DFT results

strontium niobium oxide SrNb₇O₉ in No. 123 by PBEsol+DMFT => max. long-lived d moment (PM state) 0.109 μB, largest instantaneous d-shell magnetic moment 1.579 μB
HfV6Sn6 in P6/mmm, (10-11) surface, 4.1 Å film by optB88-vdW (remark: doubtful: it includes the strain energy of another functional's geometry) => surface energy per unit area 1.1 J m-2
PtS₄Se₂Ta₂, Cl(Se) in a sheet, 1 in 10 by HSE (remark: doubtful: it includes the strain energy of another functional's geometry) => ΔE_sub -0.2 eV
TaRhCoZn intermetallic in No. 216, (110) face, 8.5 Å film by GGA-PBEsol => surface energy per unit area 2.2 J m-2
AgSn in I4/m, (110) surface, 15.0 Å film by GGA-PBEsol => density of states within about 0.2 eV of the Fermi energy 0.381 states/eV per atom
indium gallium sulfide InGaS₃ in No. 169 by LDA (remark: doubtful: it includes the strain energy of another functional's geometry) => formation energy -0.7 eV/atom
Ba₂CuO₆Te in No. 139, Nb(Te), 1 in 4 by HSE => ΔE_sub -3.8 eV
RbSnCl3 in Amm2 by HSE (remark: doubtful: it includes the strain energy of another functional's geometry) => formation energy -1.4 eV/atom
Co₄ZnGa₃ intermetallic in No. 166, (101̄0) face, 3.5 Å film by r²SCAN (remark: doubtful) => surface energy per unit area 1.7 J m-2
strontium silver chromium telluride SrAgCrTe₃ in No. 11, (010) face, 8.4 Å film by GGA-PBEsol => surface energy per unit area 0.6 J m-2
K5Li3O4 in P-43m by HSE => average volume per atom 18 A^3/atom
AsCa₂GaGe in No. 11, Sb(Ge), 1 in 6 by r²SCAN => ΔE_sub -0.5 eV
cadmium zinc telluride CdZn₄Te₅ in No. 82, (100) face, 9.7 Å film by GGA-PBEsol => surface energy per unit area 0.6 J m-2
AlAs₄Ga₅P₂ in No. 25, V(P)[0] (site 1 of 2), 24-atom cell by GGA-PBEsol => computed energy gap between occupied and unoccupied states 0.000 eV
Mg₃Sc₄Hf intermetallic in No. 123, (110) face, 9.1 Å film by HSE => density of states within about 0.2 eV of the Fermi energy 0.773 states/eV per atom
lanthanum palladium aluminum silicide LaPd₂Al₄Si in No. 129 by r²SCAN => density of states within about 0.4 eV of the Fermi energy 0.333 states/eV per atom
Al5Ga3As6Sb2 in Cm by HSE => average volume per atom 24 A^3/atom
La₂O₂Sb in No. 139 by HSE (remark: doubtful: it includes the strain energy of another functional's geometry) => formation energy -2.8 eV/atom
ZrPd₂Al₅ intermetallic in No. 139, (100) face, 8.2 Å film by HSE => density of states within about 0.2 eV of the Fermi energy 0.339 states/eV per atom
sodium lithium manganese iodide NaLiMnI₄ in No. 82 by LDA => net magnetic moment μ 0.7 μ_B/atom
AgCd₂GaS₂Se₂ in No. 6, Zn(Ga), 1 in 4 by LDA (remark: doubtful: it includes the strain energy of another functional's geometry) => ΔE_sub -0.2 eV
tantalum niobium phosphide Ta₂NbP₃ in No. 155 by GGA-PBEsol => density of states within about 0.2 eV of the Fermi energy 0.160 states/eV per atom, Voigt–Reuss–Hill shear modulus 130.1 GPa, polycrystalline Young's modulus (Hill) 323.5 GPa, elastic modulus C11 300.9 GPa, elastic modulus C12 121.8 GPa, elastic modulus C13 165.9 GPa
CoAl₃ intermetallic in No. 194, (0001) face, 7.5 Å film by HSE => density of states within about 0.2 eV of the Fermi energy 0.447 states/eV per atom
calcium silver fluoride Ca₃Ag₂F₈ in No. 10, (001) face, 9.6 Å film by r²SCAN => surface energy per unit area 0.4 J m-2